Simulation summary

* tetragonal TiS₂(1 1 0) surface [I4̄2d], film thickness 5.7 Å: PBE E_vac − E_VBM 6.42 eV
* zincblende GaN(1 1 0) surface, film thickness 6.4 Å: PBEsol E_vac − E_VBM 5.86 eV; vs expt.: GaN (P63mc): ionisation energy = 7.5 eV (p-type; sum of electron affinity and band gap)
* HfS2, sheet: revPBE E_vac − E_VBM 6.34 eV
* diamond-cubic Ge [Fd-3m], (001) surface, 7.1 Å film, hydrogen-capped: revPBE+D3(BJ) E_vac − E_VBM 4.85 eV
* Janus SnSSe [P3m1], ultrathin sheet, 2 layers thick: r2SCAN+D3(BJ) (remark: doubtful) E_vac − E_VBM 6.65 eV
* wurtzite SiC(101̄0) surface, 13.3 Å thick hydrogen-passivated film: PBEsol E_vac − E_VBM 4.92 eV
* orthorhombic ordered Ga₀.₂Al₀.₈P(1 0 0) surface [Imm2], film thickness 7.8 Å: PBEsol+D3(BJ) E_vac − E_VBM 5.69 eV
* monoclinic MoSTe [Cm], ultrathin sheet, 1-layer-thick film: PBE0@PBE E_vac − E_VBM 5.61 eV